crystal  symmetry  measured  method  remark  theoretical bandgap energy [eV]
InSc8S4  #87  -  r2SCAN  -  0.00
AlPtZr  #190  -  r2SCAN  -  0.00
ε-zinc hydroxide  -  -  r2SCAN  -  3.43
bilayer strontium ruthenate  #68  -  r2SCAN  -  0.00
Ga2Ba3N4  #52  -  r2SCAN  -  2.03
CuY2KS4  #63  -  r2SCAN  -  1.19
BiTlCs2F6  #225  -  r2SCAN  -  3.31
K2Zn(H2P2O7)2·2H2O  #2  -  r2SCAN  -  5.86
Al2ZnSe3S  #1  -  r2SCAN  -  2.97
CdZnTeSe  I212121  -  r2SCAN+rVV10  -  1.16
Zn17Sr2  #166  -  r2SCAN  -  0.00
SnMnZnF6  #163  -  r2SCAN+U  -  3.12
CrBF5  #15  -  r2SCAN+U  -  2.17
TaSrO3  #127  -  r2SCAN  -  0.00
Mg2FePtO6  R3  -  r2SCAN+U  -  0.00
alpha-thorium dicarbide  #15  band gap 0 eV (metallic, no gap)  r2SCAN  -  0.00
lithium pyrosilicate  #113  -  r2SCAN  -  5.59
pyrope (Al2Mg3Si3O12)  -  band gap 8.7 eV (pyrope, 300 K, normal-incidence specular reflectance)  r2SCAN  -  6.04
AuAgF6  #148  -  r2SCAN  -  0.79
Fe2CsSe3  #63  -  r2SCAN+rVV10  -  1.29
Cr3C2  Cmcm  Cr3C2 (Pnma): band gap 0 eV (metallic, no gap)  r2SCAN  -  0.00
WCu2O5  #12  -  r2SCAN  -  1.08
SnSr4O6  #167  -  r2SCAN  -  3.74
T′-phase praseodymium cuprate  -  -  r2SCAN  4f levels left out  0.24
MnSrF5  #15  -  r2SCAN+U  -  2.20
La2GeS5  #14  -  r2SCAN  -  2.39
SrBr2·H2O  #62  -  r2SCAN  -  5.03
Ni3ZnO7  #148  -  r2SCAN+U  -  1.45
NbPrBa2O6  #148  -  r2SCAN  4f levels left out  3.63
Zn2O(SO4)  C2/m  -  r2SCAN  -  3.96
Ca2Ru7O18  P-1  -  r2SCAN  -  0.13
CaRuO4  P-1  -  r2SCAN  -  0.96